Calculated properties

DFT (PBE) run on orthorhombic hafnium zirconium oxide (HfZr3O8) in Pmm2, under biaxial strain of -0.8% in the (100) plane (remark: without LO-TO splitting) finished: highest zone-center phonon = 680 cm⁻¹